First-principles data

Calculations on Zr6MnNi (space group I4/mmm) with WC yield a density of states within about 0.2 eV of the Fermi energy of 1.227 states/eV per atom. With DFT-PBEsol, we obtain for intermetallic ScMn₂Sn₂ (space group I4/mmm) (remark: not the ground state) a density of states within about 0.2 eV of the Fermi energy of 0.751 states/eV per atom, a degree of spin polarisation around E_F of -12.18 %, a largest on-site spin moment of 2.515 μ_B, a magnetocrystalline anisotropy energy (positive for an easy axis) of 0.202 meV atom⁻¹, a magneto-crystalline anisotropy energy (MAE) per volume (positive values favour an easy axis) of 1.727 MJ/m³ and a m_L (most magnetic element) of 0.013 μ_B. With DFT-r2SCAN, we obtain for intermetallic Ag₂Al (space group Cmmm) (+0.5% strain applied along the [010] axis) a density of states within about 0.2 eV of the Fermi energy of 0.244 states/eV per atom, an E_strain of 0.176 meV atom⁻¹ and a longitudinal stress in uniaxial tension (+) or compression (−) of 0.429 GPa. With rVV10, we obtain for CmPt₂ (space group Fd3̄m) (+0.5% strain applied along the [111] axis) a density of states within about 0.2 eV of the Fermi energy of 0.483 states/eV per atom, a degree of spin polarisation around E_F of -0.61 % and a largest on-site spin moment of 6.713 μ_B. With DFT-r2SCAN, we obtain for CePtPO (space group P4/nmm) (at 16 GPa) a density of states within about 0.2 eV of the Fermi energy of 0.862 states/eV per atom. With DFT-r2SCAN, we obtain for intermetallic FeCo₂Ga₃ (space group P4/mmm) ((001)-plane biaxial strain: +1%) (remark: doubtful: the average over energy may be far from the value at the Fermi level itself, and can even change the other way) a density of states within about 0.2 eV of the Fermi energy of 0.664 states/eV per atom. Calculations on intermetallic ZrRhCuIn (space group F4̄3m) with DFT-HSE06 yield a density of states within about 0.2 eV of the Fermi energy of 0.570 states/eV per atom and a mean carrier speed at the Fermi energy of 4.687 10⁵ m/s. With DFT (LDA), we obtain for intermetallic Au₄Ag₄Pb (space group I4/mmm) a density of states within about 0.2 eV of the Fermi energy of 0.286 states/eV per atom. With DFT (LDA), we obtain for yttrium silicide (YSi₂) (space group Cmcm) a density of states within about 0.2 eV of the Fermi energy of 0.483 states/eV per atom. Calculations on A15 AuV₃ (space group Pm3̄n) with r2SCAN+rVV10 yield a density of states within about 0.2 eV of the Fermi energy of 1.593 states/eV per atom. Calculations on intermetallic ScPtAgAl (space group F4̄3m) (fixed ScPtCuAl cell) with HSEsol+SOC yield a density of states within about 0.2 eV of the Fermi energy of 0.342 states/eV per atom and a mean carrier speed at the Fermi energy of 6.903 10⁵ m/s. With DFT-r2SCAN, we obtain for LuAu2 (space group P6/mmm) (+3.6% uniaxial strain along [0001], other dimensions held) a density of states within about 0.2 eV of the Fermi energy of 0.539 states/eV per atom, a mean carrier speed at the Fermi energy of 6.385 10⁵ m/s and a longitudinal stress in uniaxial tension (+) or compression (−) of 3.599 GPa. Calculations on omega-phase Ti (+1% strain applied along the [0001] axis) with DFT-PBEsol (remark: doubtful: the average over energy may be far from the value at the Fermi level itself, and can even change the other way) yield a density of states within about 0.2 eV of the Fermi energy of 0.998 states/eV per atom. With DFT-HSE06, we obtain for InSbTe₂ (space group R3m) a density of states within about 0.2 eV of the Fermi energy of 0.035 states/eV per atom. Calculations on intermetallic Ir₃PtAl₄ (space group R3̄m) with TM yield a density of states within about 0.2 eV of the Fermi energy of 0.721 states/eV per atom. Calculations on intermetallic Ti₄IrNi₃ (space group R3̄m) ((0001)-plane biaxial strain: -0.8%) with SOGGA yield a density of states within about 0.2 eV of the Fermi energy of 1.183 states/eV per atom, an E_strain of 1.642 meV atom⁻¹ and an average in-plane stress (σ_xx + σ_yy)/2 (tensile > 0) of -2.301 GPa.